Calculated properties

Formula, Space group, System, observed, Functional, Result
scandium indium aluminum nitride ScInAlN3, Imm2, -, -, DFT (PBEsol), a-axis lattice constant 3.101 angstrom; unit cell dimension b 4.470 angstrom; length of lattice vector c 9.302 angstrom; calculated density 5.893 g/cc; ⟨d_NN⟩ 2.126 angstrom; shortest Sc–neighbor distance in the first coordination shell 2.141 angstrom
potassium bismuth titanium oxide KBiTi2O6, Fm-3m, at 2 GPa, "K0.5Bi0.5TiO3 (alloy, tetragonal, P4mm) at ambient pressure: density = 5.77 g/cm³ (ceramic, 298 K, X-ray density, powder XRD Rietveld)", DFT (r2SCAN), a-axis lattice constant 7.757 angstrom; calculated density 6.259 g/cc; ⟨d_NN⟩ 2.100 angstrom; shortest K–neighbor distance in the first coordination shell 2.742 angstrom; longest K–X distance (X = first-shell neighbor) 2.742 angstrom; relative change in volume ΔV/V_0 -1.002 %
ordered CdS0.5Te0.5, R3m, at 1 GPa, -, DFT (PBEsol), a-axis lattice constant 4.327 angstrom; length of lattice vector c 42.59 angstrom; calculated density 5.546 g/cc; ⟨d_NN⟩ 2.609 angstrom; shortest Te–neighbor distance in the first coordination shell 2.744 angstrom; longest Te–X distance (X = first-shell neighbor) 2.798 angstrom
cesium barium zirconium sulfide Cs2BaZrS4, P-3m1, at 0.5 GPa, -, DFT (PBE), a-axis lattice constant 4.096 angstrom; length of lattice vector c 16.96 angstrom; calculated density 4.197 g/cc; ⟨d_NN⟩ 2.989 angstrom; shortest Zr–neighbor distance in the first coordination shell 2.698 angstrom; longest Zr–X distance (X = first-shell neighbor) 2.698 angstrom